First-principles data

Formula, Space group, System, Theory, Work function [eV]
Fe13Co2, "C2/m, monoclinic", (10-1) face, r2SCAN, 4.04